* bare Si0.5Ge0.5(100), with buckled dimers (p(2×2)), surface Ge atom (bonded to Si and Ge, and to Mo of the adsorbate; 0.5 Å below the adsorbate-free surface's top heavy atom) beside reacted MoO2Cl2 (split into ClMoO2 (on Ge and Si) and Cl (on Si)), coverage 0.82 per nm²: PBEsol ΔSCF on r²SCAN+rVV10 geometries (remark: its lab check passed, but had no case like this; one random arrangement of the alloy; a 3p hole stands in for the 3d one; other products may be lower) Ge 3d5/2 BE (vs. E_vac of the adsorbate-free surface, one-point calibration to experiment) 34.34 eV, Ge 3d5/2 relative binding energy (substrate line set to zero) 0.42 eV
* bare Ge(100) slab with p(2×2) dimer buckling, surface Ge atom (bonded to 3 Ge, and to F of the adsorbate; 0.4 Å below the adsorbate-free surface's top heavy atom; one of 3 alike) beside reacted ClF3 (split into Cl (on Ge) and 3 × F (on Ge)), areal coverage of 0.78 per square nanometer: r²SCAN ΔSCF on r²SCAN+rVV10 geometries (remark: a 3p hole stands in for the 3d one; other products may be lower) Ge 3d5/2 BE (vs. E_vac of the adsorbate-free surface, one-point calibration to experiment) 34.48 eV, Ge 3d5/2 relative binding energy (substrate line set to zero) 0.68 eV, initial-state contribution to the substrate-referenced germanium 3d5/2 binding-energy shift 0.35 eV, Ge 3d5/2 XPS shift due to final-state effects, measured from the substrate's own peak 0.33 eV